Computed values

| compound | space group | system | theory | high-energy cut-off of the phonon spectrum [meV] |
|---|---|---|---|---|
| niobium nickel arsenide (NbNiAs) | Pnma | - | r²SCAN | 36 |
| Ti8ON7 | Fm-3m | - | r²SCAN | 84 |
| ZrTiN2 | P4/mmm | - | r²SCAN | 78 |
| HfPdPtAu intermetallic | I-4m2 | - | r²SCAN | 22 |
| BaSc2Sb2O | P4/mmm | - | PBEsol + spin-orbit coupling | 54 |
| Ti2CN | P4/mmm | - | r²SCAN | 91 |
| zircon-type ZrSiO4 | - | CB electrons | PBEsol on HSE06 bands | 137 |
| ε-HfH2 | I4/mmm | - | PBEsol + spin-orbit coupling | 170 |
| 2H delafossite CuAlO2 | - | hole transport | PBEsol on HSE06 bands | 105 |
| Pd7Ga3 intermetallic | C2/m | - | r²SCAN | 29 |
| titanium rhodium boride (Ti2Rh6B) | Fm-3m | - | r²SCAN | 84 |
| HfGeSe | P4/nmm | - | PBEsol + spin-orbit coupling | 32 |
| lutetium tin carbide (Lu3SnC) | Pm-3m | - | PBEsol + spin-orbit coupling | 68 |
| W3Mo | P4/mmm | - | r²SCAN | 34 |
| tin tantalum sulfide (SnTa3S6) | P6_3/mcm | - | PBEsol + spin-orbit coupling | 47 |
| calcium platinum copper silicide (Ca2Pt3CuSi4) | P-4m2 | - | PBEsol + spin-orbit coupling | 45 |
| A15 Nb3Pt | Pm-3n | - | r²SCAN | 35 |
| NiAs-type CuSn | - | - | r²SCAN | 30 |
| MgNb3Ru4 intermetallic | I4/mmm | - | r²SCAN | 42 |
| zinc-blende CdTe | - | hole transport | PBEsol on HSE06 bands + spin-orbit coupling | 20 |
| cubic Laves phase YIr2 | - | - | PBEsol + spin-orbit coupling | 28 |
| HfRuIrIn intermetallic | F-43m | - | PBEsol + spin-orbit coupling | 28 |
| BaBi3 intermetallic | Pm-3m | - | PBEsol + spin-orbit coupling | 14 |
| hafnium nickel silicide (HfNi2Si2) | I4/mmm | - | r²SCAN | 64 |